Simulation summary

r2SCAN ΔSCF on r2SCAN+rVV10 geometries run on hydroxyl-terminated wurtzite ZnO(0001) with bridging OH at a surface density of 5.6 nm⁻², surface Zn atom (bonded to 3 O, and to C of the adsorbate; 1.1 Å below the adsorbate-free surface's top heavy atom) beside intact adsorbed CO, adsorbed at a surface density of 0.92 × 10¹⁴ per cm² (remark: the slab has an unscreened polarization field; a bond of the surface opens) finished: final-state (screening) part of the Zn 2p3/2 shift (relative to the substrate's own line) = -0.41 eV